Calculated properties

At the r²SCAN level, substitutional Ti on the Zr site in the TiN(111)/orthorhombic Hf0.5Zr0.5O2/TiN(111) stack with 5.6 extra O atoms per nm² (3.0 Å from the electrode's outer plane at interface 2, at a site bonded to 6 O, 6.3×10¹³ per cm²) (remark: one site in one model; not checked against measurements) shows a defect formation energy at the electrode's EF, with hcp Ti and hcp Zr as reservoirs of 0.87 eV.
At the HSE level, substitutional Sc_Hf in a Mo(110)/m-HfO2(010)/Mo(110) stack with 5.6 excess O atoms per nm² (3.2 Å from the electrode's outer plane at interface 1, in the monoclinic HfO2, at a site bonded to 7 O, 9.4×10¹³ per cm²) (remark: one site in one model; a hybrid's energy for a metal is a doubtful reference; not checked against measurements) shows a defect formation energy at the electrode's EF, with hcp Sc and hcp Hf as reservoirs of -0.21 eV.
At the HSE level, a Ti vacancy in a stack of amorphous HfO2 and amorphous SiO2 between TiN(001) electrodes with 1.7 more O per nm² (4.2 Å inside the electrode from interface 1 (with the amorphous HfO2), at a site bonded to 6 N, 8.6×10¹³ per cm²) (remark: one site in one model; a hybrid's energy for a metal is a doubtful reference; not checked against measurements) shows a formation energy at the electrode Fermi energy with respect to hexagonal close-packed Ti of 2.67 eV.
According to GGA-PBEsol, C on N's site in a stack of monoclinic HfO2(010) between TiN(001) electrodes with 7.5 more O per nm² (in the electrode's outer plane at interface 1, at a site bonded to 5 Ti, 9.4×10¹³ per cm²) (remark: one site in one model; not checked against measurements) has a defect formation energy (DFE) at the electrode's EF, w.r.t. C(graphite) and molecular N2 of 2.60 eV.
According to HSE, hydrogen interstitial in an amorphous HfO2 capacitor stack with Ru(0001) electrodes (4.2 Å from the electrode's outer plane at interface 1, in the amorphous HfO2, 10.5×10¹³ per cm²) (remark: one site in one model; run without spin; only one void was searched; not checked against measurements) has an E_f(EF,electrode) relative to molecular H2 of -0.22 eV.